Computed values

* one CO2 molecule on free-standing monolayer h-BN with a ten-atom hole (two fused rings) whose 8 rim atoms each carry one H, the relaxed defect's two sides differ, and one is called the upper: RPBE-D3(0) on r2SCAN+rVV10 geometries (remark: r2SCAN+rVV10 missed its lab check on the few such cases measured; partly strain, at r2SCAN+rVV10's lattice constant; only a gas that has settled in a well meets a barrier) energy at the translocation transition state relative to the isolated gas species and membrane -0.098 eV